Q: What does DFT-r2SCAN give for ThIr2Ge2 [P4/nmm]?
A: The lattice constant a is 4.254 Å, the lattice constant c is 10.14 Å, the density is 13.79 g/cm³, the mean distance to the nearest neighbour is 2.623 Å and the shortest distance between two atoms is 2.436 Å.

Q: What does r²SCAN+D4 give for a neutral Ga vacancy (12-fold site) in LaCu4Ga6 [P-6m2] (33-atom cell, from the pure elements)?
A: The defect formation energy is 0.73 eV.

Task: estimate the DFT-PBEsol result for a (100)-oriented surface of ThCr2Si2-type ErFe2Ge2 [No. 139] (3.9 Å thick) (remark: doubtful).
Answer: density of states within about 0.2 eV of the Fermi level 1.747 states/eV per atom

Task: estimate the DFT-r2SCAN result for Pb substituting for In in Mg2AuIn [P4/mmm] (1 in 8).
Answer: mean distance from the doped site to its 12 nearest neighbours 3.236 Å and change in volume per atom 0.228 %